Calculated properties

1. V3Si2O8 (Cmce): r²SCAN mean atomic volume 10.0 A^3/atom
2. PrPdIn (P-62m): r²SCAN (remark: 4f moments left out) net magnetization 0.00 μB/atom
3. La2HfO5 (001) (Pnma): r²SCAN surface formation energy 1.00 J/m^2
4. Cr3Si-type Nb3Si: r²SCAN minimum site-exchange energy of two unlike atoms 0.96 eV
5. Ca7BeGe16O40 (Cm): r2SCANh ΔE_f -2.25 eV per atom
6. Hf3Bi2Sb (Cmcm): r2SCAN+rVV10 density ρ 12.57 g/cc, formation energy ΔE_cp relative to the most competing phases -13 meV atom⁻¹, E_coh 5.08 eV per atom, electronic DOS g(E_F) 0.45 per eV per atom
7. NdTm3S6 (P21/m), interstitial Ag: the study of a defect (r2SCAN, against HSE06's band edges) mid-gap defect formation energy in the most favourable chemical-potential limit 0.40 eV, interstitial incorporation energy of silver from its elemental phase, with the Fermi level at the centre of the band gap 0.40 eV
8. Pt3In2 (P6_3/mmc): r²SCAN mean atomic volume 18.9 A^3/atom